Calculated properties

Q: What does r²SCAN give for Nb₂VFe in P4/mmm, No. 123?
A: The electric field gradient (EFG) Vzz at niobium nuclei is 0.56 ×10²¹ V/m², the (Vxx − Vyy)/Vzz at the Nb site is 0.00, the Nb NQCC (absolute value) is 4.36 MHz, the highest Nb NQR frequency is 0.726 MHz, the electric field gradient (EFG) Vzz at vanadium nuclei is 2.60 ×10²¹ V/m² and the (Vxx − Vyy)/Vzz at the V site is 0.00.